compound	space group	theory	average volume per atom [A^3/atom]
AlIn5Sb6	P31m	DFT-PBEsol	33.7
rhombohedral Ga4Al3P6As	R3m	DFT-r2SCAN	20.7